Task: estimate the TASK on r2SCAN geometries result for α-Ga2O3 (R-3c) containing 1.3×10²¹ cm⁻³ substitutional W on Ga sites (3.12% site fraction) (periodic array of neutral dopants, at the undoped r2SCAN lattice, site symmetry 3, no spin-orbit coupling) (remark: not checked against measurements).
Answer: centroid of the minority-spin W d resonance in the conduction band, measured from the valence band maximum 7.26 eV, lower edge of the minority-spin W d resonance in the conduction band relative to the valence band maximum 7.12 eV, upper edge of the minority-spin W d resonance in the conduction band relative to the VBM 7.50 eV, occupancy of the minority-spin W d level in the conduction band 0.0 % and W character of the minority-spin W d resonance in the conduction band 65 %